Simulation summary

Within HSE06 on r2SCAN geometries, a Ga atom (bonded to 4 O at 1.79 to 1.89 Å) in amorphous InGaZnO4 (defect-free, quenched sample 7) (remark: such values missed their lab check; a learned potential made the glass) is found to have a nuclear quadrupole coupling constant C_Q of ⁷¹Ga of -18.5 MHz.